r²SCAN predicts that the (112̄0) surface plane of RbCsHCl [R3m, #160] (9.1 Å film) has a γ_surf of 0.22 J/m2. r²SCAN predicts that the (100) surface plane of FeSrB [P4/nmm, #129] (5.5 Å film) (remark: doubtful: it includes the strain energy of another functional's geometry) has a γ_surf of 1.37 J/m2. PBEsol+D3 predicts that the (100) surface plane of Zn₄STe₃ [I4̄2m, #121] (11.8 Å film) (remark: doubtful: it includes the strain energy of another functional's geometry) has a γ_surf of 0.88 J/m2. r²SCAN gives the (110) surface plane of Sc₆S₅ [C2/m, #12] (10.3 Å film) a γ_surf of 1.22 J/m2. HSE06 predicts that the (110) surface plane of Ni₃CoFe [I4mm, #107] (3.5 Å film) (remark: doubtful: it includes the strain energy of another functional's geometry) has a γ_surf of 1.62 J/m2. SevenNet-l3i5 (machine-learned potential) gives the (110) surface plane of PdSc₃O [Cmcm, #63] (12.7 Å film) a γ_surf of 0.70 J/m2. HSE06 predicts that the (101) surface of ZrCo2Ni4 [I4/mmm] (11.0 Å film) (remark: doubtful: it includes the strain energy of another functional's geometry) has a γ_surf of 1.60 J/m2. r2SCAN+D3(BJ)-ATM gives the (001) surface plane of MoTiSi [Pnma, #62] (4.0 Å film) (remark: doubtful: it includes the strain energy of another functional's geometry) a γ_surf of 2.82 J/m2.